ordered BiIn₀.₅Ga₀.₅O₃ [P-6m2, hexagonal] | DFT (PBEsol) | lowest optical-branch frequency at the BZ center (negative for an imaginary mode): 45.88 cm^-1 | relative permittivity ε_r (electronic contribution, averaged over directions): 5.978
NaCl-type InP | r2SCAN+SOC | density of electronic states g(E) within roughly 0.2 eV on either side of the Fermi level: 0.502 states/eV per atom | mean carrier speed at the Fermi energy: 6.968 10⁵ m/s | isotropic shear modulus μ (Hill approximation): 43.07 GPa | aggregate Young's modulus Y (VRH): 110.7 GPa | elastic modulus C11: 165.4 GPa | elastic modulus C12: 45.83 GPa [measured: InP (F-43m): shear modulus = 34 GPa, Young's modulus = 89 GPa]